Q: What does DFT (r2SCAN) give for Hf3GaN (space group Cmcm)?
A: The enthalpy of formation is -1.13 eV/atom.

Q: What does DFT (r2SCAN) give for MgHfAs2 (space group P-3m1)?
A: The enthalpy of formation is -0.97 eV/atom.

Q: What does DFT (r2SCAN) give for Be2GaPN4 (space group Pmn2_1)?
A: The enthalpy of formation is -1.04 eV/atom.

Task: estimate the DFT (r2SCAN) result for Ca2PtSi (space group Cmcm).
Answer: enthalpy of formation -0.84 eV/atom

Task: estimate the rev-vdW-DF2 result for alpha-lanthanum disulfide (space group P2_1/c).
Answer: enthalpy of formation -2.01 eV/atom
In the lab, LaS2 (phase not stated) shows a formation enthalpy of -156.7 kcal/mol, or -2.265 eV/atom (298 K).

Q: What does r2SCAN+rVV10 give for TiSnMoO7 (space group P21/c)?
A: The enthalpy of formation is -2.40 eV/atom.

Task: estimate the DFT (r2SCAN) result for Cs2NdYTe4 (space group P2/m).
Answer: enthalpy of formation -1.68 eV/atom

Q: What does DFT (r2SCAN) give for pyrochlore Tl2Mn2O7?
A: The enthalpy of formation is -1.47 eV/atom.

Task: estimate the DFT-PBEsol result for Ta7MoN8 (space group P-6m2).
Answer: enthalpy of formation -1.24 eV/atom

Task: estimate the DFT (r2SCAN) result for PbGa2O4 (space group Ama2).
Answer: enthalpy of formation -1.85 eV/atom

Task: estimate the DFT (r2SCAN) result for Co5Al3 (space group P4/mmm).
Answer: enthalpy of formation -0.36 eV/atom

Q: What does DFT (r2SCAN) give for Zr3Ga2 (space group P4/mbm)?
A: The enthalpy of formation is -0.62 eV/atom.

Q: What does r2SCAN+rVV10 give for RbNbMo2Se6 (space group P-62m)?
A: The enthalpy of formation is -0.99 eV/atom.

Task: estimate the DFT (r2SCAN) result for Sr4AgTa3O12 (space group P2_1/c).
Answer: enthalpy of formation -2.99 eV/atom

Task: estimate the DFT (r2SCAN) result for titanium monosilicide (space group Cmcm).
Answer: enthalpy of formation -0.79 eV/atom
Experimentally, TiSi (Pnma) has a formation enthalpy of -39.2 kcal/mol, or -0.85 eV/atom (298 K).

Task: estimate the r2SCAN+rVV10 result for HgGaS2Cl (space group Pca2_1).
Answer: enthalpy of formation -0.74 eV/atom